Formula; Case; Method; Remark; G(reactant complex) − G(separated reactants) at 25 °C [kJ/mol]; Relative Gibbs free energy of transition state 1 (H transfer, 25 °C, separated reactants = 0) [kJ/mol]; ΔG of INT relative to isolated reactants at 25 °C (bond uncleaved, no new non-water ligand on the metal) [kJ/mol]; ΔGPC relative to isolated reactants (T = 25 °C) [kJ/mol]
acidic In–As hydrolysis (cluster: InCl2(H2O)-AsH2, model for: InAs, etchant: aq. H3O⁺); 3 additional explicit water molecules, 1 M etchant, hydrolysis; PBE0-D3(BJ)/SMD//B3LYP-D4; "this method missed its lab check; includes the metal's uptake of water; the metal may hold too few waters"; 23.8; 64.3; 30.2; 38.1